Simulation summary

When the neutral Mgᵢ defect in Mg₃Y₃Au₂Al in P6̄2m, #189 (relative to the pure elements, supercell of 27 atoms) is calculated with DFT (r2SCAN), the formation energy E_f is 2.30 eV.